We ran r2SCAN on intermetallic YIrAl (space group Pnma, orthorhombic) and found that its crystal density is 8.93 g cm⁻³, its energy above the convex hull of competing phases is -22 meV atom⁻¹, its atomization energy per atom is 5.96 eV/atom and its DOS at the Fermi level is 0.55 per eV per atom.
When SrLaMgRuO6 (space group Pc) is calculated with HSE06, the calculated minimum vertical gap between the valence and conduction bands is 2.74 eV.
We ran r2SCAN on intermetallic Sc3MgIr4 (space group R-3m, rhombohedral) and found that its cell volume per atom is 16 A^3/atom.
We ran r²SCAN+rVV10 on the Cu2SiTe3(110) surface (space group Cc, monoclinic) and found that its surface formation energy is 0.5 J/m2.
We ran r2SCAN on V9O22 (vanadium oxide) (space group P2_1/m, monoclinic) and found that its B_0 is 73 GPa.
When Pb3TiO5 (lead titanium oxide) (space group Pmmn, orthorhombic) is calculated with r²SCAN+rVV10, the net magnetization is 0.0 μB per atom.
We ran r2SCAN on ThCoSi3 (thorium cobalt silicide) (space group I4mm, tetragonal) and found that its critical shear strain γ_c at peak stress is 28 % and its (001)[100] ideal shear strength is 13.25 GPa.
When the β-yttrium fluoride(010) surface is calculated with r2SCAN, the surface formation energy is 0.7 J/m2.